Simulation summary

Task: estimate the DFT-PBEsol result for ordered Ba0.5Sr0.5Cl2 [R-3m, No. 166].
Answer: bulk modulus 36 GPa

Q: What does DFT-HSE06 give for Cr substituting for Si in Zn2SiO4 [I-42d] (1 in 4)?
A: The substitution energy is 3.6 eV.

Task: estimate the DFT-r2SCAN result for Al2PAs [P4/mmm].
Answer: density of states within about 0.4 eV of the Fermi level 0.285 states/eV per atom, shear modulus (Hill average) 46.84 GPa, Young's modulus (Hill average) 121.5 GPa, elastic constant C11 160.4 GPa, elastic constant C12 76.41 GPa and elastic constant C13 62.73 GPa

Task: estimate the vdW-DF3-opt2 result for a Ga_B center in platinum monoboride [R-3m, No. 166] (1 in 14).
Answer: density of states within about 0.4 eV of the Fermi level 0.294 states/eV per atom